Computed values

[HSE06] Cs2AgBiCl6 [P4/mmm], P4/mmm order with 67% unlike pairs (remark: doubtful: it includes the strain energy of another functional's geometry): total energy with respect to the Fm-3m-ordered phase = 45.23 meV per atom
[r²SCAN] tetragonal Sr2HgGe [P4/mmm], P4/mmm order with 33% unlike pairs (remark: doubtful): total energy with respect to the Fm-3m-ordered phase = 90.74 meV per atom